ZrSn2Se4Te2 [#156] ((0001) biaxial strain, ε = +1.5%) was studied in r2SCAN+D3(BJ), where its lowest zone-center optical phonon frequency (negative if imaginary) equals 16.85 cm-1.
Mg2Cd3S3Te2 [#160] (under uniaxial strain of +0.8% in the [11-20] direction) was studied in PBEsol, where its average volume per atom equals 27.7 Å^3/atom.
Li2In2TeSe3 [C2] was studied in HSE06, where its calculated minimum direct band gap equals 2.383 eV.
Ca2Mg3La [P4/mmm] was studied in SevenNet-0 (machine-learned potential), where its elastic stiffness c44 equals 15.58 GPa, its Voigt-Reuss-Hill Poisson ratio ν_VRH equals 0.327, its longitudinal wave velocity of the polycrystalline aggregate equals 3.943 km/s, its transverse sound velocity v_t of the polycrystalline aggregate equals 1.998 km/s and its Debye temperature from elastic constants equals 211.8 K.
hexagonal palladium monotelluride was studied in HSE06 (remark: without LO-TO splitting), where its highest phonon wavenumber at q = 0 (without LO–TO splitting) equals 181 cm-1.
Within PET-OMAD-S (machine-learned potential), BaPtInSn2 [#44] ((001) biaxial strain, ε = +0.8%) (remark: without LO-TO splitting) is found to have a highest phonon wavenumber at q = 0 (without LO–TO splitting) of 173 cm-1.
Within DSH, Rb3LuBr6 [#148] is found to have a calculated minimum direct band gap of 7.606 eV.
Mg2HgZn2Se5 [#119] (at 2 GPa) was studied in HISS+SOC, where its calculated minimum direct band gap equals 2.269 eV.